| compound | symmetry | case | functional | remark | isotropic ⁹¹Zr hyperfine coupling a [MHz] |
|---|---|---|---|---|---|
| HZO (HfZrO4) | No. 7 | defect pair of a Si-for-Hf substitution and an O vacancy defect, polar orthorhombic phase, Hf and Zr in alternate (001) planes, charge +1, spin 1/2, on the O site with 2 Hf and 2 Zr at a mean 2.19 Å, about C1 symmetry, nucleus: Zr with 6 O at 2.06 to 2.27 Å, 3.4 Å from the atom with the most spin | PBEsol on HSE06 geometries | hardly checked against measurements for such a metal; this charge is never the stable one; much of the isotropic part may be the PAW potential's error; the isotropic part is numerically unsure by about 3 MHz; the orbital term is left out, and may be large; the isotropic part lacks core polarization | -4.49 |